[hybrid DFT (HSE06)] HfCuPb (P63/mmc): lowest ω_opt(Γ) (< 0 if imaginary) = -61.73 1/cm
[SevenNet-l3i5 (machine-learned potential)] Ba3SrMg4 (P4/mmm): lowest ω_opt(Γ) (< 0 if imaginary) = 36.66 1/cm